Computed values

- Ge4SSe2Te (space group P4mm): r²SCAN volume 23.4 Å³/atom
- Hf₂CN (space group C2/m), at p = 4.5 GPa: BLYP density of states within about 0.2 eV of the Fermi level 0.226 states/eV per atom
- barium calcium tantalum oxide (Ba₂CaTaO₆) (space group C2/m): SevenNet-0 (machine-learned potential) formation energy -2.85 eV/atom
- tin nickel sulfide (SnNi₄S₄) (space group I4̄2m): TASK density of states within about 0.2 eV of the Fermi level 0.703 states/eV per atom
- CsCaSbCl₆ (space group P312), under biaxial strain of +1% in the (0001) plane, other dimensions fixed: MACE-MPA-0 (machine-learned potential) energy relative to the unstrained cell 0.717 meV/atom, mean in-plane stress, positive in tension 0.286 GPa
- GeSi5 (space group P2/c), +3% biaxial strain in the (001) plane, other dimensions held: TPSSh calculated smallest direct gap 0.883 eV
- C₂₀H₂₄N₄O₁₀ (space group P1̄), at p = 1.5 GPa: HSE06+D3 calculated band gap 3.08 eV
- Nb₂S₃Te, nanosheet: LDA density of states within about 0.2 eV of the Fermi level 0.877 states/eV per atom